Calculated properties

In2ScAlN4 in Cm, +1% uniaxial strain along [100] by PBE (remark: doubtful) => hole mass (harmonic mean over directions) 1.505 m_e
PtPdTe$_2$S$_2$ in Pm, No. 6, +0.8% biaxial strain parallel to (001) by r²SCAN+D3(BJ) => density of states within about 0.2 eV of the Fermi level 0.322 states/eV per atom, energy relative to the unstrained cell 8.031 meV/atom, mean in-plane stress, positive in tension 0.844 GPa
Ge$_2$Si$_3$C$_3$Sn$_2$ in P3m1, No. 156 by vdW-DF-C09 => density of states within about 0.2 eV of the Fermi level 0.213 states/eV per atom
Hg$_3$Bi$_2$ in P-3m1, No. 164 by r²SCAN (remark: doubtful) => density of states within about 0.2 eV of the Fermi level 0.485 states/eV per atom
wurtzite MgTe, -1% biaxial strain parallel to (11-20) by PBEsol => calculated smallest direct gap 2.383 eV; vs expt.: unstrained MgTe (β, wurtzite, P63mc): band gap 3.49 eV (direct)
Zn$_2$Hg$_2$SeTe$_3$ in Cm, No. 8 by LDA (remark: doubtful: it includes the strain energy of another functional's geometry) => energy of formation -0.20 eV/atom
ScZnInO$_4$ in R3m, No. 160 by PBEsol => hole mass (harmonic mean over directions) 1.901 m_e
HfTi$_2$SiO$_8$ in C2/m, No. 12, +2% biaxial strain parallel to (001) by PW91 => calculated band gap 1.71 eV
Sn$_4$S$_5$Se$_3$ in Pm, No. 6 by optB88-vdW => volume 25.1 Å³/atom
Te in Pm-3m, No. 221, input structure in space group R-3m by rev-vdW-DF2 => density of states within about 0.4 eV of the Fermi level 0.597 states/eV per atom, energy relative to the Pm-3m structure 0.00 meV/atom
NbMoCN in P3m1, No. 156 by PET-MAD-S 1.6 (machine-learned potential) => volume 10.9 Å³/atom
MoGeSi in Cmmm, +1.2% uniaxial strain along [001] by optB88-vdW => density of states within about 0.2 eV of the Fermi level 0.143 states/eV per atom
Mg4SnSiO8 in F-43m by rigid-ion Morse (force field) => shear modulus (Hill average) 57.56 GPa, Young's modulus (Hill average) 153.0 GPa, elastic constant C11 202.7 GPa, elastic constant C12 122.7 GPa, elastic constant C44 73.44 GPa, Poisson's ratio (Hill average) 0.329
Co$_3$Pd$_5$Ni$_2$ in P3m1, No. 156 by SevenNet-l3i5 (machine-learned potential) => volume 13.4 Å³/atom
Pb$_2$NCl in R-3m, No. 166, at a pressure of 2 GPa by r²SCAN => calculated band gap 0.00 eV
CsPbCl$_2$Br perovskite in P4/mmm, No. 123, under uniaxial strain of -1% in the [100] direction by SCAN => mean electron mass 0.21 m_e
CoFeNi$_2$ in Pmmm, No. 47 by MEAM (force field) (remark: not the ground state) => shear modulus (Hill average) 87.24 GPa, Young's modulus (Hill average) 227.7 GPa, highest zone-centre vibration of the computed cell 292.1 cm⁻¹, Poisson's ratio (Hill average) 0.305, longitudinal speed of sound in a polycrystal 6.036 km/s, transverse speed of sound in a polycrystal 3.196 km/s
Mn6PtAl2 in P-62m, at 15 GPa by PBEsol (remark: doubtful) => change in volume -5.406 %
zinc-blende InAs in F-43m, +0.75% uniaxial strain along [111] by HSE06 => calculated smallest direct gap 0.352 eV; vs expt.: unstrained InAs (cubic, F-43m): band gap 0.35 eV (293 K)
NaMgNdHg in F-43m, No. 216, under uniaxial strain of -2% in the [001] direction by r²SCAN (remark: not the ground state) => density of states within about 0.2 eV of the Fermi level 1.671 states/eV per atom, mean Fermi velocity 1.857 10⁵ m/s, spin polarisation near the Fermi level 44.84 %, largest spin moment on one atom 3.264 μB, energy relative to the unstrained cell -4.321 meV/atom, uniaxial stress, positive in tension -0.247 GPa
V$_2$WTiO$_8$ in Pm, No. 6 by LDA => net moment 0.26 μB/atom
ZrWN2 in P-3m1 by LAK (remark: doubtful: it includes the strain energy of another functional's geometry) => energy of formation -0.70 eV/atom
Mn$_2$Cu$_3$Ni$_3$ in P4mm, No. 99, same cell size and shape as Mn$_2$Pt$_3$Ni$_3$ by LDA (remark: doubtful) => density of states within about 0.2 eV of the Fermi level 0.354 states/eV per atom, spin polarisation near the Fermi level 23.80 %
BaCaF$_4$ in P4/mmm, No. 123 by PBE (remark: without LO-TO splitting) => top optical phonon 351 cm-1
Sr2MnFeO6 in P4/mmm, +0.8% biaxial strain in the (100) plane by PW91 => volume 11.6 Å³/atom
WTe2, sheet, +1.5% biaxial strain in its plane by PBE+SOC => hole mass (harmonic mean over directions) 0.255 m_e, energy relative to the unstrained cell 4.914 meV/atom, mean in-plane stress, positive in tension 1.431 N/m
Y4Ti3SnO14 in R-3m, +4.5% shear strain between [1-100] and [11-20] by r²SCAN => energy relative to the unstrained cell 8.513 meV/atom, shear stress 5.030 GPa
beta-FeB in Pnma, no spin by LDA (remark: doubtful: it includes the strain energy of another functional's geometry) => energy relative to the ferromagnetic start 70.86 meV per Fe atom
PbSnHf$_2$O$_6$ in P4/mmm, No. 123, at a pressure of 3 GPa by PBEsol => volume 13.6 Å³/atom
BaSrNb$_2$O$_6$ in P4/mmm, No. 123, shear strain of +6.75% between the [110] and [001] directions by PBE => calculated band gap 0.00 eV
SnSiO$_4$ in Fmmm, No. 69, same cell size and shape as GeSiO$_4$ by PBEsol => mean electron mass 0.72 m_e
Ti4VCN4 in Immm, +1.6% biaxial strain in the (001) plane by r²SCAN => lattice constant a 3.038 Å, lattice constant b 4.283 Å, lattice constant c 14.85 Å, density 5.335 g/cm³, mean distance to the nearest neighbour 2.114 Å, shortest distance from N to its first shell of neighbours 2.114 Å